First-principles data

formula, space group, case, method, result
PtZn3, #59, "(100)-oriented surface, film 8.7 angstroms in thickness", optB88-vdW, DOS within ~0.2 eV of EF 0.319 states/eV per atom
LaRhNiSnAs, #129, "(100)-oriented surface, film 4.3 angstroms in thickness", HSEsol, computed band gap 0.00 eV
Ti4Nb3C3N4, I4mm, -, r2SCAN, DOS within ~0.4 eV of EF 0.390 states/eV per atom
CaAgBi, #186, "(10-10)-oriented surface, film 8.3 angstroms in thickness", HSE06, ionization potential 4.34 eV
Ti6Ga2C, #225, -, PBEsol, formation enthalpy -0.50 eV per atom
Ti2Zr2MoC5, #160, "point defect V_C^{0} (site 3 of 5), cell size N_atoms = 40", PBEsol, DOS within ~0.4 eV of EF 0.294 states/eV per atom
AgAl6, #139, -, LDA, DOS within ~0.2 eV of EF 0.363 states/eV per atom
rhombohedral KNbO3, #160, "point defect Ga_Nb, substituted fraction x = 1/9", r2SCAN, net magnetic moment of the simulation cell (spin only) 2 μ_B; maximum local spin moment 0.111 μ_B